| Formula | Space group | Method | Result |
|---|---|---|---|
| HfZrCu2Si4 | P4mm | r2SCAN meta-GGA | states at the Fermi level per eV per atom of its element (Hf 5d) 0.64; states at the Fermi level per eV per atom of its element (Zr 4d) 0.71; states at the Fermi level per eV per atom of its element (Cu 3d) 0.13; states at the Fermi level per eV per atom of its element (Si 3p) 0.24 |
| Cd3Ga2Te6 | C2, no. 5 | r2SCAN+rVV10 | nearest neighbours (Ga–Te) 2.60 Å; nearest neighbours (Cd–Te) 2.79 Å |
| MgMnNi2 | P4/mmm, no. 123 | r2SCAN meta-GGA | magnetisation 1.12 T; spin polarisation at Fermi level 38 % |
| ZnAl2Te2Se2 | P1, no. 1 | r2SCAN+SOC | valence spin splitting 0.00 meV; valence spin splitting coefficient α 0.06 eV Å; conduction spin splitting 0.00 meV; conduction spin splitting coefficient α 0.14 eV Å |
| Ba4SbTe2I | P2/m, no. 10 | HSE06 hybrid DFT | calculated band gap 0.87 eV |
| Tl2BaPuCl8 | P2/m, no. 10 | HSE06 hybrid DFT | calculated band gap 0.91 eV |
| Y5Sb3S | P63/mcm, no. 193 | r2SCAN+rVV10 | states at Fermi level with spin-orbit coupling 0.56 per eV per atom |
| C26H24Cl6Ga2P2 | P-1, no. 2 | r2SCAN+rVV10 | electrons per atom (filled shells, Ga 4s) 0.9; band centre from the valence band top (filled shells, Ga 4s) -7.59 eV; electrons per atom (filled shells, Ga 4p) 1.6; electrons per atom (filled shells, C 2p) 3.2; electrons per atom (filled shells, P 3p) 2.9; electrons per atom (filled shells, H 1s) 0.7 |
| Pd3VTe4 | P-43m, no. 215 | r2SCAN+rVV10 | reflectance (450 nm) 38 %; reflectance (550 nm) 41 %; reflectance (633 nm) 37 %; reflectance (650 nm) 41 % |
| C9H9Cl3 | P-1 | r2SCAN+rVV10 | gap slope with pressure -10.1 meV/GPa; calculated gap slope with log volume 0.13 eV; calculated least direct gap slope with log volume 1.53 eV; hydrostatic bulk modulus 12.6 GPa |
| NbIr3In2 | P4/mmm, no. 123 | r2SCAN meta-GGA | reflectance (450 nm) 50 %; reflectance (550 nm) 56 %; reflectance (633 nm) 55 %; reflectance (650 nm) 56 % |
| AlTa(PO4)2(SO4) | Cc | r2SCAN meta-GGA | hole mass (along c) 2.4 m_e; hole mass (along b) 3.2 m_e |
| SrAuSn2 | P21/m, no. 11 | r2SCAN meta-GGA | bulk modulus 55 GPa |
| C14H16CdI2N4O2 | C2/c, no. 15 | r2SCAN+rVV10 | field gradient Vzz (Cd) 4.44 ×10²¹ V/m²; field gradient's asymmetry (Cd) 0.57; field gradient Vzz (O) -15.7 ×10²¹ V/m²; field gradient's asymmetry (O) 0.07; quadrupole coupling size (O) 9.71 MHz; highest NQR line (O) 2.91 MHz |
| Nb3VMn2 | P4/mmm, no. 123 | r2SCAN meta-GGA | interband ε2 (0.5 eV) 45; interband ε2 (0.75 eV) 32; interband ε2 (1 eV) 48; interband ε2 (1.25 eV) 42; interband ε2 (1.5 eV) 33; interband ε2 (2 eV) 32 |
| Sr2CuO2F2 | I4/mmm, no. 139 | r2SCAN shifted to the HSE06 gap | refractive index at long wavelengths 1.99; electronic permittivity 3.98; refractive index at 589 nm 2.16; birefringence at long wavelengths 0.483; birefringence at 589 nm 0.698; onset of direct absorption at 1 per μm 3.25 eV |